Computed values

At the DFT (r2SCAN) level, Mg₂Ag₅ (space group C2/c) shows a nearest-neighbour Mg–Ag distance of 2.83 Å and a first-neighbor distance r(Ag–Ag) of 2.88 Å.